First-principles data

formula	symmetry	system	functional	remark	theoretical band gap [eV]	observed
rhombohedral MgCdPt₂O₆	R3	-	HSE06	-	2.43	-
monoclinic Ta₅Co	P2/m	-	HSE06	-	0.00	-
LiNbO3-type ZnSnO₃	-	+3% [1-100] uniaxial strain	PBEsol	-	1.13	unstrained ZnSnO3 (R3c): band gap 3.4 eV
orthorhombic Sc₂O₃	Pbcn	-	HSE06	-	5.41	Sc2O3 (cubic, Ia-3): band gap 6.0 eV
tetragonal Zn₅SSe₂Te₂	I4mm	-	HSE12	-	0.00	-
Y3InS6	R3	-	r2SCANh	-	2.92	-
CrPtS2	R-3m	-	HSE12s	doubtful: it relaxed to a cell whose proportions differ from the given one's by over 8%	0.00	-
HfSiO4	I41/amd	at 5 GPa	PBE0	-	8.26	HfSiO4 (amorphous) at ambient pressure: band gap 6.0 eV
InAl3Bi4	Cm	-	GAM	-	0.00	-
MgZn4SSe4	R3m	at 4.5 GPa	HSE06	-	2.83	-
tetragonal WGe₂	I4/mmm	+1.5% [100] uniaxial strain	HSE06	-	0.00	-
monoclinic In₂PAs	C2/m	-	HISS+SOC	-	0.00	-